Calculated properties

AgIn6Sb [P4/mmm] / MS0 (remark: doubtful: it includes the strain energy of another functional's geometry) / formation energy from the elements: 0.1 eV/atom
sodium ruthenium oxide NaRuO3 [R-3c] / SevenNet-l3i5 (machine-learned potential) (remark: not the ground state) / formation energy from the elements: -1.1 eV/atom
lanthanum platinum oxide La2Pt2O7 [Fd-3m] / WC (remark: doubtful: it includes the strain energy of another functional's geometry) / formation energy from the elements: -2.0 eV/atom
O6 P2 W1 [C2/m] / DFT (PBEsol) / formation energy from the elements: -1.5 eV/atom
Hf1 S3 Se1 W1 [R3m] / SCAN+rVV10 (remark: doubtful: it includes the strain energy of another functional's geometry) / formation energy from the elements: -1.1 eV/atom
Hf1 O5 Se1 Zr1 [Pm] / r2SCAN+rVV10 (remark: doubtful: it includes the strain energy of another functional's geometry) / formation energy from the elements: -2.6 eV/atom
ScNbO4 [P-4m2] / DFT (r2SCAN) / formation energy from the elements: -3.3 eV/atom
Zr3Ta3Si4 [Amm2] / DFT (r2SCAN) / formation energy from the elements: -0.8 eV/atom
ScZnBi [I4/mmm] / vdW-DF-cx (remark: doubtful: it includes the strain energy of another functional's geometry) / formation energy from the elements: -0.3 eV/atom
Ca-Pd-Ir-In compound Ca2PdIrIn [Pnma] / BEEF-vdW (remark: doubtful: it includes the strain energy of another functional's geometry) / formation energy from the elements: -0.6 eV/atom
LiP2VS6 [P2/c] / MACE-MPA-0 (machine-learned potential) (remark: not the ground state; doubtful: it includes the strain energy of another functional's geometry) / formation energy from the elements: -0.6 eV/atom
vanadium nickel silicide VNi6Si [P4/mmm] / DFT (PBEsol) / formation energy from the elements: -0.4 eV/atom
magnesium nickel oxide MgNi2O5 [Cmcm], ferromagnetically ordered / GAM (remark: doubtful: it includes the strain energy of another functional's geometry) / formation energy from the elements: -0.7 eV/atom
Bi1 Ca1 N1 Sr2 [P4/mmm] / DFT (r2SCAN) / formation energy from the elements: -1.1 eV/atom
Be3 Hg2 Se3 Te2 [Cm] / DFT (PBEsol) / formation energy from the elements: -0.4 eV/atom
vanadium nickel silicide VNi2Si3 [R3m] / DFT (PBEsol) / formation energy from the elements: -0.4 eV/atom